DFT results

* tetragonal cesium mercury fluoride CsHgF (No. 129): SCAN average volume per atom 29.1 Å^3/atom
* Ba2SrZn2 (P-3m1): AM05 average volume per atom 36.9 Å^3/atom